DFT results

When N vacancy close to the GaN(1-100)/SiO2 interface (6.2 Å into the GaN from interface 1, total charge +1, reaction: the N vacancy + H2 → 2 H on its cations) is calculated with HISS + transition-state theory with a kT/h prefactor (remark: one path at one site in one model; not checked against measurements), the common logarithm of the zero-point-corrected back-reaction rate in s⁻¹ at 125 °C is -14.7 and the common logarithm of the zero-point-corrected back-reaction rate in s⁻¹ at 400 °C is -3.2. When a Si dangling bond (backed by two Si and one O) near the interface of La-doped HfO2/SiO2 on Si(001) (0.5 Å into the Si from interface 1, the upper (001) face of Si against SiO2, total charge +1, reaction: Si-H → bare Si + H in a nearby bond) is calculated with r2SCAN + transition-state theory with a kT/h prefactor (remark: one path at one site in one model; the same calculation in HSE06 missed its lab check), the common logarithm of the zero-point-corrected back-reaction rate in s⁻¹ at 125 °C is 6.8 and the common logarithm of the zero-point-corrected back-reaction rate in s⁻¹ at 400 °C is 9.5. When a Si dangling bond (backed by one Ge, one O and one Si) near the interface of HfO2/SiO2 on Si0.5Ge0.5(001) strained to Si (0.4 Å into the Si0.5Ge0.5 from interface 4, the lower (001) face of Si0.5Ge0.5 against SiO2, total charge +1, reaction: Si-H → bare Si + H in a nearby bond) is calculated with HISS + transition-state theory with a kT/h prefactor (remark: one path at one site in one model; the same calculation in HSE06 missed its lab check), the common logarithm of the zero-point-corrected back-reaction rate in s⁻¹ at 125 °C is 0.6 and the common logarithm of the zero-point-corrected back-reaction rate in s⁻¹ at 400 °C is 5.9. We ran RPBE + transition-state theory with a kT/h prefactor on near-interfacial V_O in an amorphous Hf0.5Zr0.5O2/SiO2 bilayer, both layers amorphous (5.4 Å into the amorphous SiO2 from interface 1, total charge 0, reaction: Si-Si + H2 → Si-H + H-Si) (remark: one path at one site in one model; the products have a lower arrangement; not checked against measurements) and found that its common logarithm of the zero-point-corrected back-reaction rate in s⁻¹ at 125 °C is -10.2 and its common logarithm of the zero-point-corrected back-reaction rate in s⁻¹ at 400 °C is -0.5. We ran RPBE + transition-state theory with a kT/h prefactor on a regular Ge-Ge bond near the interface of nitrided GeO2 on Ge(001) (1.1 Å into the Ge from interface 2, total charge 0, reaction: among the atoms of Ge-Ge + NH3, a step that breaks Ge-N, Ge-Ge and N-H and forms Ge-H, Ge-H, Ge-O and Ge-N) (remark: one path at one site in one model; a more direct path may be much lower; an end point may not be fully relaxed; more than one step, with one saddle converged; not checked against measurements) and found that its common logarithm of the zero-point-corrected back-reaction rate in s⁻¹ at 125 °C is 2.6 and its common logarithm of the zero-point-corrected back-reaction rate in s⁻¹ at 400 °C is 7.1. When an O vacancy near the interface of amorphous Al2O3 on SnO(001) (1.7 Å into the amorphous Al2O3 from interface 1, total charge +1, reaction: H in the O vacancy → the vacancy + H on a nearby anion) is calculated with HSE06+D3(BJ) + transition-state theory with a kT/h prefactor (remark: one path at one site in one model; the products have a lower arrangement; not checked against measurements), the common logarithm of the zero-point-corrected back-reaction rate in s⁻¹ at 125 °C is 8.4 and the common logarithm of the zero-point-corrected back-reaction rate in s⁻¹ at 400 °C is 10.5. When a Si dangling bond (backed by two Si and one O) near the interface of HfO2 on Si(001) (0.4 Å into the Si from interface 1, the upper (001) face of Si against HfO2, total charge 0, reaction: Si• + NH3 → Si-NH2 + H) is calculated with RPBE + transition-state theory with a kT/h prefactor (remark: one path at one site in one model; the bonds that change differ from those named; the released atom ends up bonded, not free; the products have a lower arrangement; not checked against measurements), the common logarithm of the zero-point-corrected back-reaction rate in s⁻¹ at 125 °C is 9.4 and the common logarithm of the zero-point-corrected back-reaction rate in s⁻¹ at 400 °C is 11.1.